First-principles data

Formula  System  Method  Remark  Gibbs free energy of reaction at 25 °C [kJ/mol]
transformation of SiF(NHSiH3)3 plus NH2OH into SiF(ONH2)(NHSiH3)2 plus SiH3(NH2) under aqueous conditions  non-ionized species at 1 mol·L⁻¹ in pure water, solvent not modeled explicitly  DLPNO-CCSD(T)/CBS//B3LYP-D4 plus ωB97M-V/SMD solvation  checked against only a few measurements  -21.3